Simulation summary

gaseous TiCl3, name: titanium trichloride by binary-encounter-Bethe (BEB) theory on Hartree-Fock orbitals with an ωB97M-V threshold (remark: not checked against measurements) -> total electron-impact ionization cross section Q_ion(10 eV) 0.0257 Å², total electron-impact ionization cross section Q_ion(12 eV) 0.125 Å², total electron-impact ionization cross section Q_ion(15 eV) 1.19 Å², total electron-impact ionization cross section Q_ion(20 eV) 4.32 Å²
gaseous PH2(NMe2), name: (dimethylamino)phosphine by binary-encounter-Bethe (BEB) theory on G0W0 levels//ωB97X-D3(BJ) (remark: not checked against measurements) -> total electron-impact ionization cross section Q_ion(10 eV) 0.181 Å², total electron-impact ionization cross section Q_ion(12 eV) 0.845 Å², total electron-impact ionization cross section Q_ion(15 eV) 2.13 Å², total electron-impact ionization cross section Q_ion(20 eV) 5.02 Å², total electron-impact ionization cross section Q_ion(30 eV) 9.20 Å², total electron-impact ionization cross section Q_ion(50 eV) 12.4 Å²
gaseous NbCl5(PMe3), name: pentachloro(trimethylphosphine)niobium by binary-encounter-Bethe (BEB) theory on G0W0 levels//ωB97X-D3(BJ) (remark: not checked against measurements) -> total electron-impact ionization cross section Q_ion(10 eV) 0.0298 Å², total electron-impact ionization cross section Q_ion(12 eV) 1.10 Å², total electron-impact ionization cross section Q_ion(15 eV) 5.60 Å², total electron-impact ionization cross section Q_ion(20 eV) 14.4 Å², total electron-impact ionization cross section Q_ion(30 eV) 25.9 Å², total electron-impact ionization cross section Q_ion(50 eV) 34.4 Å²
gaseous GeMe3I, name: iodotrimethylgermane by binary-encounter-Bethe (BEB) theory on G0W0 levels//ωB97X-D3(BJ) (remark: not checked against measurements) -> total electron-impact ionization cross section Q_ion(10 eV) 0.302 Å², total electron-impact ionization cross section Q_ion(12 eV) 1.61 Å², total electron-impact ionization cross section Q_ion(15 eV) 4.09 Å², total electron-impact ionization cross section Q_ion(20 eV) 8.77 Å², total electron-impact ionization cross section Q_ion(30 eV) 14.8 Å², total electron-impact ionization cross section Q_ion(50 eV) 18.7 Å²